DFT results

RPBE predicts that an O vacancy near the interface of SiO2 on Si(001) (model 2) (5.0 Å into the amorphous SiO2 from interface 1, total charge 0, reaction: Si-Si + H2O → Si-OH + H-Si) (remark: one path at one site in one model; may include a change elsewhere in the stack; not checked against measurements) has an energy of the initial state relative to the neutral site alone and H2O in the gas of 0.00 eV, an energy of the transition state relative to the neutral site alone and H2O in the gas of 1.47 eV and an energy of the final state relative to the neutral site alone and H2O in the gas of -1.11 eV.
RPBE predicts that an O vacancy near the interface of HfO2/SiO2 on Si(001) (0.3 Å into the Si from interface 1, the upper (001) face of Si against SiO2, total charge 0, reaction: Si-Si + H2O → Si-OH + H-Si) (remark: one path at one site in one model; not checked against measurements) has an energy of the initial state relative to the neutral site alone and H2O in the gas of -0.96 eV, an energy of the transition state relative to the neutral site alone and H2O in the gas of 2.14 eV and an energy of the final state relative to the neutral site alone and H2O in the gas of 0.72 eV.
r²SCAN+rVV10 predicts that an O vacancy near the interface of SiO₂ on a Si₀.₇₅Ge₀.₂₅(001) layer strained to the Si lattice (5.7 Å into the amorphous SiO2 from interface 1, total charge 0, reaction: Si-Si + H2O → Si-OH + H-Si) (remark: one path at one site in one model; not checked against measurements) has an energy of the initial state relative to the neutral site alone and H2O in the gas of -0.56 eV, an energy of the transition state relative to the neutral site alone and H2O in the gas of 0.85 eV and an energy of the final state relative to the neutral site alone and H2O in the gas of -2.26 eV.
HSE06 gives a regular Si-O bond near the interface of SiO2 on the polar faces of 4H-SiC (0.1 Å into the amorphous SiO2 from interface 1, the Si face, (0001), of 4H-SiC against SiO2, total charge 0, reaction: Si-O + H2O → Si-OH + H-O) (remark: one path at one site in one model; the bonds that change differ from those named; not checked against measurements) an energy of the initial state relative to the neutral site alone and H2O in the gas of -2.62 eV, an energy of the transition state relative to the neutral site alone and H2O in the gas of 2.53 eV and an energy of the final state relative to the neutral site alone and H2O in the gas of 2.35 eV.
r²SCAN+rVV10 gives a regular arsenic-arsenic bond near the interface of Al₂O₃ with the arsenic-terminated (001) face of In₀.₅Ga₀.₅As (1.2 Å into the In0.5Ga0.5As from interface 2, the lower As-terminated (001) face of In0.5Ga0.5As against Al2O3, total charge 0, reaction: As-As + H2O → As-OH + H-As) (remark: one path at one site in one model; an end point may not be fully relaxed; the path dips below its start; not checked against measurements) an energy of the initial state relative to the neutral site alone and H2O in the gas of -0.43 eV.